Relaxed structures from a DFT study of the Se vacancy at the perfect screw dislocation in ZnSe (F-43m)

They can include metastable forms and reference structures, such as a clean host or a free molecule. Learned potentials proposed many of the starting structures, and made any amorphous part.

The defect in the dipole's cell (Se287Zn288, charge +2), relaxed in r2SCAN:
575
Lattice="21.2817 -19.6264 2.0022 20.5827 19.6264 -2.0039 0 0 16.0278" pbc="T T T"
Se 13.783 9.352 -0.851
Zn 30.052 10.25 -0.933
Zn 27.698 7.046 -0.697
Se 27.72 9.48 -0.722
Zn 16.1 10.157 -0.688
Se 16.097 12.625 -0.711
Se 20.759 9.389 -0.574
Zn 23.067 10.232 -0.587
Zn 18.415 13.437 -0.564
Zn 25.379 13.522 -0.614
Se 18.458 6.091 -0.538
Se 25.408 6.189 -0.532
Zn 20.761 6.934 -0.494
Se 23.065 12.687 -0.544
Zn 25.4 3.751 -0.353
Se 18.387 15.896 -0.433
Zn 20.698 16.737 -0.369
Se 23.131 2.874 -0.277
Zn 18.481 3.637 -0.347
Se 20.627 19.185 -0.074
Zn 40.774 0.392 -0.036
Se 20.955 -0.435 0.058
Se 27.887 -0.381 0.101
Zn 16.348 0.346 0.054
Zn 23.223 0.435 0.059
Se 14.086 -0.511 0.157
Zn 21.034 -2.882 0.321
Se 5.658 2.919 0.312
Se 25.715 -3.645 0.409
Zn 14.109 -2.929 0.54
Zn 28.031 -2.858 0.503
Zn 35.873 3.591 0.538
Zn 7.932 3.795 0.583
Zn 33.058 0.391 0.703
Se 7.96 6.224 0.709
Se 30.399 -6.938 0.783
Se 33.516 2.821 0.809
Zn 11.806 -6.164 0.918
Se 11.802 -3.73 0.941
Zn 31.232 6.953 0.947
Se 10.291 9.391 0.937
Zn 32.729 -6.192 1.018
Se 32.743 -3.733 0.956
Zn 10.308 6.931 1.048
Se 31.227 9.399 1.029
Zn 12.62 10.16 1.132
Se 9.468 -6.929 1.175
Se 12.676 2.726 1.307
Se 14.964 6.054 1.321
Se 28.899 6.211 1.265
Se 17.269 9.352 1.332
Zn 26.551 10.277 1.305
Zn 14.933 13.407 1.292
Zn 7.107 -2.854 1.438
Zn 35.008 -2.896 1.411
Zn 28.845 3.79 1.407
Zn 17.273 6.89 1.439
Se 24.241 9.438 1.412
Zn 19.58 10.183 1.42
Se 19.577 12.643 1.44
Se 26.556 12.727 1.368
Se 4.775 -3.646 1.549
Zn 14.978 3.583 1.513
Se 21.939 6.138 1.522
Zn 24.235 6.989 1.475
Zn 21.889 13.48 1.469
Se 21.861 15.936 1.619
Se 19.673 2.829 1.689
Se 26.592 2.909 1.655
Zn 21.958 3.689 1.708
Se 35.051 -0.484 1.804
Se 6.886 -0.379 1.826
Zn 2.324 0.438 1.92
Zn 19.793 0.389 2.037
Zn 37.295 0.409 1.964
Se 17.52 -0.473 2.081
Se 24.43 -0.396 2.075
Zn 12.789 0.285 2.064
Zn 26.689 0.491 2.075
Zn 8.995 0.63 2.248
Se 20.01 -16.798 2.283
Zn 22.314 -15.931 2.268
Se 22.222 -3.685 2.342
Zn 4.489 3.744 2.328
Se 22.284 -13.487 2.446
Zn 17.569 -2.917 2.36
Zn 24.52 -2.847 2.382
Se 37.124 2.808 2.441
Zn 17.622 -12.729 2.527
Zn 24.59 -12.636 2.504
Zn 19.932 -9.434 2.534
Se 19.932 -6.983 2.507
Zn 22.236 -6.138 2.49
Se 15.278 -3.763 2.534
Se 15.303 -13.581 2.65
Se 17.622 -10.281 2.609
Se 24.589 -10.186 2.557
Se 26.907 -6.897 2.601
Zn 15.286 -6.202 2.637
Se 29.247 -3.627 2.568
Se 9.139 3.005 2.61
Zn 26.9 -9.354 2.678
Zn 12.975 -9.448 2.82
Zn 29.231 -6.102 2.75
Se 31.779 -0.439 2.782
Se 12.97 -7.006 2.889
Zn 31.587 -2.901 2.925
Zn 32.425 3.734 2.895
Se 32.402 6.158 2.93
Se 33.899 -7.008 3.046
Zn 10.654 -2.85 2.974
Se 11.474 6.085 3.097
Zn 30.055 10.235 3.076
Zn 8.303 -6.09 3.219
Se 10.78 -0.451 3.227
Zn 11.523 3.623 3.217
Se 13.785 9.339 3.164
Zn 13.802 6.877 3.294
Zn 27.724 7.005 3.307
Se 27.728 9.449 3.281
Zn 16.103 10.145 3.324
Se 16.102 12.604 3.304
Se 36.222 -3.768 3.37
Se 8.307 -3.629 3.385
Se 30.07 3.042 3.4
Se 20.755 9.392 3.428
Zn 23.063 10.233 3.419
Zn 18.409 13.437 3.446
Zn 25.376 13.525 3.391
Se 18.455 6.09 3.463
Se 25.42 6.176 3.472
Zn 20.756 6.937 3.51
Se 23.063 12.688 3.46
Zn 38.514 -2.919 3.592
Zn 3.587 -2.849 3.582
Se 16.186 2.78 3.571
Se 18.389 15.895 3.586
Zn 20.692 16.744 3.642
Zn 29.933 0.685 3.695
Se 23.146 2.87 3.728
Zn 18.479 3.636 3.656
Zn 25.423 3.736 3.657
Se 38.473 -0.473 3.898
Se 3.463 -0.398 3.896
Zn 33.82 0.329 3.946
Zn 40.75 0.4 3.949
Zn 5.723 0.497 3.881
Se 20.602 19.192 3.93
Se 20.979 -0.429 4.06
Se 27.866 -0.38 4.128
Zn 16.345 0.345 4.059
Zn 23.26 0.43 4.056
Se 23.484 -16.751 4.247
Se 14.084 -0.513 4.163
Zn 18.852 -15.964 4.328
Zn 21.039 -2.876 4.324
Se 5.659 2.919 4.318
Se 18.746 -3.726 4.372
Se 25.716 -3.642 4.416
Se 18.809 -13.525 4.502
Se 25.76 -13.441 4.507
Zn 21.119 -12.675 4.461
Se 21.108 -10.229 4.533
Se 23.415 -6.933 4.505
Zn 18.762 -6.173 4.509
Zn 14.109 -2.931 4.546
Zn 28.038 -2.861 4.522
Zn 35.895 3.612 4.507
Zn 16.463 -9.455 4.629
Zn 23.417 -9.386 4.553
Se 16.458 -7.012 4.63
Zn 25.723 -6.102 4.58
Zn 7.932 3.794 4.59
Zn 14.157 -12.712 4.696
Zn 28.065 -12.608 4.695
Se 28.07 -10.162 4.701
Se 33.605 2.729 4.741
Se 7.96 6.222 4.716
Se 14.145 -10.27 4.798
Se 30.395 -6.942 4.789
Zn 30.402 -9.405 4.908
Zn 11.805 -6.168 4.924
Se 11.802 -3.733 4.948
Se 10.29 9.389 4.945
Zn 32.725 -6.19 5.018
Se 32.743 -3.74 4.957
Zn 31.226 6.964 4.987
Zn 10.308 6.928 5.054
Se 31.225 9.407 5.053
Zn 12.619 10.158 5.139
Se 9.469 -6.94 5.181
Se 12.673 2.724 5.315
Se 14.963 6.048 5.332
Se 28.9 6.198 5.299
Se 17.276 9.335 5.339
Zn 26.551 10.274 5.297
Zn 14.931 13.392 5.296
Zn 35.052 -2.973 5.366
Zn 7.104 -2.854 5.445
Zn 17.275 6.876 5.446
Se 24.241 9.435 5.413
Zn 19.582 10.18 5.427
Se 19.582 12.64 5.446
Se 26.556 12.725 5.367
Zn 14.976 3.578 5.521
Zn 28.874 3.765 5.479
Se 21.938 6.136 5.522
Zn 24.236 6.985 5.472
Zn 21.891 13.48 5.474
Se 4.771 -3.644 5.554
Se 21.864 15.937 5.625
Se 19.672 2.83 5.691
Se 26.603 2.908 5.675
Zn 21.96 3.687 5.705
Se 35.106 -0.551 5.785
Se 6.885 -0.379 5.838
Zn 2.302 0.436 5.93
Zn 37.346 0.366 5.933
Zn 19.794 0.389 6.03
Se 17.52 -0.472 6.082
Se 24.44 -0.392 6.092
Zn 12.788 0.284 6.071
Zn 26.711 0.491 6.112
Se 20.026 -16.792 6.291
Zn 22.322 -15.928 6.275
Se 22.218 -3.685 6.347
Zn 8.993 0.63 6.261
Zn 4.491 3.743 6.335
Zn 17.57 -2.916 6.366
Zn 24.513 -2.843 6.384
Se 37.132 2.782 6.423
Se 22.289 -13.484 6.452
Zn 17.634 -12.722 6.53
Zn 24.592 -12.635 6.51
Zn 19.936 -9.43 6.541
Se 19.932 -6.98 6.514
Zn 22.235 -6.137 6.496
Se 15.279 -3.761 6.541
Se 17.627 -10.275 6.617
Se 24.588 -10.186 6.564
Se 26.902 -6.901 6.606
Zn 15.287 -6.2 6.645
Se 29.236 -3.632 6.58
Se 31.703 -0.426 6.622
Se 9.137 3.005 6.62
Se 15.32 -13.564 6.659
Zn 26.899 -9.356 6.683
Zn 29.223 -6.1 6.75
Zn 12.975 -9.444 6.834
Se 12.97 -7.002 6.899
Zn 31.566 -2.823 6.886
Zn 32.386 3.608 6.868
Se 32.412 6.064 6.921
Zn 10.653 -2.852 6.979
Se 33.893 -7.009 7.055
Se 11.473 6.084 7.105
Zn 30.051 10.249 7.086
Zn 8.303 -6.092 7.222
Se 10.78 -0.453 7.234
Zn 11.522 3.622 7.225
Se 13.784 9.338 7.174
Zn 13.8 6.876 7.303
Zn 27.704 7.034 7.296
Se 27.72 9.472 7.284
Zn 16.11 10.118 7.329
Se 16.12 12.575 7.293
Se 36.209 -3.78 7.395
Se 8.307 -3.631 7.388
Se 30.078 2.886 7.447
Se 20.758 9.388 7.434
Zn 23.065 10.231 7.421
Zn 25.379 13.522 7.393
Se 18.456 6.089 7.475
Se 25.411 6.18 7.476
Zn 20.759 6.932 7.514
Se 23.065 12.687 7.465
Zn 18.421 13.428 7.452
Zn 38.503 -2.931 7.599
Zn 3.589 -2.847 7.59
Se 16.187 2.779 7.579
Se 18.395 15.89 7.592
Zn 20.701 16.736 7.648
Zn 33.763 0.217 7.74
Se 23.137 2.872 7.731
Zn 18.479 3.634 7.662
Zn 25.415 3.738 7.659
Se 38.444 -0.484 7.935
Se 3.453 -0.397 7.905
Zn 5.715 0.498 7.89
Se 20.59 19.186 7.939
Zn 23.23 0.431 8.044
Zn 40.727 0.392 7.96
Se 20.959 -0.435 8.061
Zn 16.347 0.344 8.064
Zn 30.14 0.477 8.118
Se 14.085 -0.511 8.169
Se 27.882 -0.377 8.167
Se 23.487 -16.752 8.256
Zn 18.847 -15.971 8.326
Zn 21.035 -2.881 8.331
Se 5.655 2.919 8.33
Se 18.742 -3.73 8.38
Se 25.693 -3.653 8.421
Se 18.813 -13.53 8.507
Se 25.76 -13.442 8.515
Zn 21.12 -12.68 8.467
Se 21.107 -10.233 8.54
Se 23.408 -6.939 8.512
Zn 18.758 -6.178 8.516
Zn 27.996 -2.839 8.506
Zn 35.91 3.588 8.47
Zn 16.457 -9.465 8.636
Zn 23.414 -9.39 8.56
Se 16.454 -7.02 8.638
Zn 25.714 -6.11 8.583
Zn 14.109 -2.929 8.553
Zn 7.929 3.794 8.599
Zn 14.149 -12.734 8.695
Zn 28.064 -12.609 8.702
Se 28.066 -10.164 8.708
Se 7.959 6.224 8.725
Se 14.138 -10.288 8.807
Se 30.385 -6.946 8.794
Se 33.619 2.669 8.751
Zn 30.398 -9.409 8.913
Zn 11.805 -6.164 8.933
Se 32.699 -3.735 8.938
Zn 31.229 6.946 8.945
Zn 32.712 -6.198 9.019
Se 11.802 -3.73 8.956
Se 10.289 9.39 8.951
Se 31.228 9.394 9.048
Zn 10.307 6.928 9.062
Zn 12.615 10.161 9.146
Se 9.467 -6.929 9.191
Se 12.675 2.725 9.323
Se 14.965 6.05 9.34
Se 28.889 6.238 9.28
Zn 26.547 10.281 9.305
Zn 14.952 13.332 9.274
Zn 34.985 -3 9.356
Zn 7.108 -2.854 9.449
Zn 28.86 3.82 9.381
Se 17.274 9.342 9.358
Se 24.239 9.438 9.42
Zn 19.586 10.172 9.434
Se 26.555 12.731 9.376
Zn 14.978 3.579 9.529
Se 21.935 6.136 9.53
Zn 17.276 6.88 9.459
Zn 24.231 6.989 9.475
Se 19.586 12.633 9.454
Zn 21.897 13.475 9.482
Se 4.776 -3.646 9.557
Se 21.871 15.933 9.629
Se 19.668 2.828 9.699
Se 26.601 2.914 9.673
Zn 21.952 3.687 9.709
Se 34.977 -0.552 9.766
Se 6.887 -0.378 9.841
Zn 2.295 0.436 9.941
Zn 37.242 0.377 9.914
Zn 19.79 0.387 10.039
Se 17.517 -0.474 10.091
Se 24.381 -0.402 10.091
Zn 12.789 0.285 10.078
Zn 26.625 0.481 10.066
Se 20.027 -16.798 10.293
Zn 22.323 -15.932 10.279
Zn 8.994 0.633 10.264
Zn 4.484 3.742 10.346
Se 22.211 -3.691 10.358
Zn 17.568 -2.918 10.373
Zn 24.508 -2.852 10.394
Se 31.354 -0.375 10.423
Se 37.139 2.779 10.405
Se 22.287 -13.488 10.46
Zn 17.632 -12.732 10.529
Zn 24.59 -12.638 10.517
Zn 19.933 -9.436 10.547
Se 19.928 -6.986 10.522
Zn 22.231 -6.143 10.505
Se 15.277 -3.763 10.548
Se 17.624 -10.284 10.623
Se 24.585 -10.189 10.572
Se 26.89 -6.906 10.615
Se 29.188 -3.645 10.579
Se 9.139 3.007 10.626
Se 15.317 -13.585 10.659
Zn 26.895 -9.361 10.691
Zn 15.286 -6.202 10.652
Zn 12.973 -9.447 10.836
Zn 29.21 -6.119 10.755
Zn 31.489 -2.842 10.826
Se 12.969 -7.005 10.905
Zn 32.452 3.713 10.896
Se 32.416 6.125 10.922
Zn 10.655 -2.849 10.987
Zn 33.382 0.788 11.04
Se 33.889 -6.999 11.059
Se 11.475 6.088 11.112
Zn 30.052 10.244 11.082
Zn 8.302 -6.087 11.23
Se 10.78 -0.45 11.242
Zn 11.524 3.625 11.232
Se 13.786 9.346 11.177
Se 36.249 -3.819 11.321
Zn 13.803 6.881 11.309
Zn 27.699 7.039 11.299
Se 27.719 9.476 11.29
Zn 16.105 10.144 11.346
Se 16.099 12.612 11.328
Se 8.308 -3.627 11.396
Se 30.058 3.103 11.419
Se 20.759 9.388 11.445
Zn 23.066 10.23 11.431
Zn 25.38 13.524 11.403
Se 18.458 6.089 11.484
Se 25.407 6.185 11.481
Zn 20.76 6.932 11.524
Se 23.067 12.686 11.475
Zn 18.421 13.408 11.458
Zn 38.542 -2.961 11.623
Zn 3.597 -2.85 11.594
Se 16.188 2.779 11.587
Zn 25.4 3.745 11.646
Se 18.415 15.875 11.597
Zn 29.738 0.773 11.658
Se 23.129 2.873 11.737
Zn 18.48 3.634 11.672
Zn 20.721 16.741 11.655
Se 38.374 -0.489 11.925
Se 3.459 -0.399 11.905
Zn 5.72 0.498 11.893
Se 20.592 19.189 11.932
Zn 40.714 0.382 11.955
Se 20.952 -0.435 12.074
Zn 16.347 0.344 12.072
Zn 23.221 0.435 12.066
Se 14.085 -0.512 12.177
Se 27.766 -0.384 12.171
Se 23.477 -16.753 12.268
Zn 18.863 -15.976 12.323
Zn 21.032 -2.882 12.341
Se 5.657 2.92 12.335
Se 18.74 -3.731 12.388
Se 25.703 -3.646 12.437
Zn 35.896 3.561 12.414
Se 18.808 -13.538 12.513
Se 25.758 -13.443 12.523
Zn 21.116 -12.682 12.473
Se 21.105 -10.235 12.547
Se 23.41 -6.938 12.522
Zn 18.759 -6.179 12.524
Zn 28.022 -2.86 12.549
Zn 16.462 -9.462 12.64
Zn 23.413 -9.391 12.569
Se 16.455 -7.019 12.645
Zn 25.716 -6.106 12.598
Zn 14.109 -2.93 12.561
Zn 7.931 3.798 12.605
Zn 14.173 -12.723 12.694
Zn 28.063 -12.608 12.71
Se 28.067 -10.161 12.716
Se 33.636 2.573 12.697
Se 7.962 6.227 12.731
Se 14.145 -10.283 12.811
Se 30.378 -6.942 12.8
Zn 30.4 -9.41 12.923
Zn 11.805 -6.165 12.939
Se 32.653 -3.671 12.934
Zn 32.685 -6.171 13.01
Se 11.802 -3.731 12.963
Zn 31.219 6.969 12.968
Se 10.295 9.399 12.959
Zn 10.311 6.935 13.069
Se 31.226 9.409 13.055
Zn 12.621 10.181 13.145
Se 9.468 -6.933 13.195
Zn 35 -3.506 13.308
Se 12.677 2.726 13.33
Se 14.966 6.052 13.345
Se 28.877 6.263 13.299
Zn 26.549 10.281 13.316
Zn 14.928 13.433 13.316
Zn 28.797 3.857 13.429
Se 17.275 9.346 13.361
Se 24.24 9.439 13.43
Zn 19.587 10.175 13.444
Se 26.556 12.731 13.385
Zn 7.109 -2.852 13.457
Zn 14.979 3.58 13.536
Se 21.938 6.137 13.54
Zn 17.277 6.883 13.464
Zn 24.233 6.99 13.487
Se 19.585 12.635 13.465
Zn 21.896 13.476 13.489
Se 4.777 -3.645 13.567
Se 21.872 15.933 13.64
Se 19.67 2.829 13.709
Se 26.566 2.925 13.677
Zn 21.955 3.689 13.722
Se 6.891 -0.377 13.845
Zn 2.301 0.434 13.936
Zn 37.762 0.57 13.992
Se 17.516 -0.474 14.1
Se 24.38 -0.399 14.112
Zn 12.791 0.286 14.086
Zn 19.788 0.388 14.053
Zn 26.617 0.508 14.13
Se 20.001 -16.806 14.314
Zn 22.31 -15.938 14.293
Zn 8.999 0.634 14.267
Se 22.212 -3.691 14.365
Zn 17.568 -2.918 14.382
Zn 24.507 -2.85 14.407
Se 37.068 2.81 14.433
Zn 4.487 3.742 14.35
Se 22.281 -13.492 14.468
Zn 17.621 -12.74 14.533
Zn 24.587 -12.638 14.525
Se 19.928 -6.989 14.529
Zn 22.231 -6.143 14.513
Se 17.62 -10.291 14.629
Se 24.589 -10.187 14.579
Zn 19.929 -9.44 14.554
Se 26.909 -6.893 14.623
Se 15.277 -3.763 14.556
Se 29.27 -3.614 14.594
Se 9.14 3.008 14.631
Se 15.308 -13.611 14.661
Zn 26.9 -9.352 14.699
Zn 15.286 -6.202 14.659
Se 31.965 -0.408 14.728
Zn 12.977 -9.446 14.843
Zn 29.232 -6.093 14.776
Se 12.97 -7.005 14.912
Zn 32.33 3.656 14.92
Se 32.404 6.086 14.908
Se 33.888 -6.971 15.046
Zn 10.654 -2.849 14.994
Zn 31.591 -2.8 14.994
Se 11.476 6.09 15.117
Zn 8.303 -6.088 15.236
Se 10.782 -0.45 15.249
Zn 11.525 3.626 15.238
Zn 13.802 6.886 15.311
Se 36.178 -3.683 15.386
Se 8.307 -3.627 15.404
Se 30.012 2.964 15.369
Zn 29.976 0.563 15.509
Zn 38.536 -2.941 15.584
Zn 3.598 -2.85 15.604
Se 16.189 2.781 15.594
Se 3.462 -0.398 15.905
Zn 5.723 0.498 15.897
Se 38.472 -0.496 15.979
Se 23.479 -16.755 16.273
Zn 18.835 -15.955 16.35
Se 18.741 -3.732 16.395
Se 18.799 -13.526 16.523
Se 25.758 -13.442 16.529
Zn 21.116 -12.681 16.481
Se 23.415 -6.936 16.527
Zn 18.757 -6.18 16.531
Se 21.105 -10.234 16.554
Zn 16.455 -9.468 16.647
Zn 23.414 -9.389 16.575
Zn 25.722 -6.106 16.603
Zn 14.156 -12.743 16.697
Zn 28.064 -12.606 16.716
Se 28.07 -10.159 16.722
Se 16.453 -7.023 16.651
Se 14.139 -10.298 16.815
Zn 30.402 -9.403 16.931
